According to r2SCAN+rVV10, the (103) surface plane of SrPdIn6 (P4/mmm) has a surface energy of 0.82 J/m2. At the DFT-r2SCAN level, the (001) surface plane of Sc5S7 (C2/m) shows a surface energy of 0.54 J/m2. According to DFT-r2SCAN, the (010) surface of Mg4TeSe3 (Pmn21) has a surface energy of 0.44 J/m2. At the r2SCAN+rVV10 level, the (11-23) surface plane of Hf2CuAl3 (R-3m) shows a surface energy of 2.19 J/m2. According to DFT-r2SCAN, the (30-1) surface plane of Sr2CaGe2N2 (P21/m) has a surface energy of 0.84 J/m2. According to DFT-r2SCAN, the (211) surface of Pd6Ag2P (Fm-3m) (remark: perhaps lowered by a distortion) has a surface energy of 1.35 J/m2. At the DFT-r2SCAN level, the (110) surface of Ca3Ir4Ge4 (I-43m) shows a surface energy of 1.32 J/m2. According to DFT-r2SCAN, the (100) surface plane of VPd6Al (Fm-3m) has a surface energy of 1.77 J/m2. According to r2SCAN+rVV10, the (101) surface plane of Bi5Se5S2 (C2/m) has a surface energy of 0.37 J/m2. At the DFT-r2SCAN level, the (20-1) surface plane of RbAlTi3O8 (Cm) (remark: may be polar) shows a surface energy of 1.31 J/m2. At the DFT-r2SCAN level, the (116) surface plane of Ca2Pt7InP3 (I-4m2) shows a surface energy of 1.05 J/m2. According to DFT-r2SCAN, the (11-20) surface of Ta2V3Si (P63/mmc) has a surface energy of 2.66 J/m2. According to DFT-r2SCAN, the (110) surface plane of Ca2Nb2O7 (C2/m) has a surface energy of 0.79 J/m2. According to DFT-r2SCAN, the (11-2) surface of Dy2RhGa3 (Cm) has a surface energy of 1.22 J/m2. At the r2SCAN+rVV10 level, the (103) surface plane of Zr4AuIn3 (P4/mmm) shows a surface energy of 1.71 J/m2. At the r2SCAN+rVV10 level, the (114) surface plane of CuGa3As2Te2 (P-4m2) shows a surface energy of 0.64 J/m2. At the DFT-r2SCAN level, the (111) surface plane of NiCu2Zn (P4/mmm) (spin-restricted) shows a surface energy of 1.65 J/m2. According to DFT-r2SCAN, the (101) surface plane of MnFe2Ge2 (Pmma) has a surface energy of 1.44 J/m2. At the r2SCAN+rVV10 level, the (210) surface plane of Rb2HgAsI6 (Fm-3m) shows a surface energy of 0.20 J/m2. According to DFT-r2SCAN, the (20-21) surface of SrMg2Bi2 (P-3m1) has a surface energy of 0.52 J/m2. According to r2SCAN+rVV10, the (170) surface plane of TaNbB (Cmcm) has a surface energy of 3.49 J/m2. At the DFT-r2SCAN level, the (20-1) surface plane of NbAs2 (C2/m) shows a surface energy of 1.10 J/m2. According to DFT-r2SCAN, the (10-10) surface of Sc2InS (P63/mmc) has a surface energy of 0.90 J/m2. At the r2SCAN+rVV10 level, the (101) surface plane of chalcopyrite ZnSnAs2 shows a surface energy of 0.80 J/m2. At the DFT-r2SCAN level, the (001) surface of Pb2In3Br7 (Cmc21) shows a surface energy of 0.14 J/m2. According to DFT-r2SCAN, the (001) surface plane of Hf3Ni2Si3 (Cmcm) (spin-restricted) has a surface energy of 2.28 J/m2. At the r2SCAN+rVV10 level, the (0001) surface of CdSn2Sb2 (R-3m) shows a surface energy of 0.41 J/m2. At the r2SCAN+rVV10 level, the (10-1) surface plane of H-LaBO3 (P21/m) shows a surface energy of 0.94 J/m2. At the DFT-r2SCAN level, the (001) surface of EuGd2Te4 (P2/m) shows a surface energy of 0.44 J/m2. According to r2SCAN+rVV10, the (101) surface of Mg2Cd2TeSe3 (C2) has a surface energy of 0.50 J/m2. According to DFT-r2SCAN, the (11-21) surface plane of Sr3Ga3Ge2TaO14 (P321) has a surface energy of 1.08 J/m2. At the r2SCAN+rVV10 level, the (021) surface plane of Cu2CdSnTe3S (Cm) (remark: may be polar) shows a surface energy of 0.48 J/m2.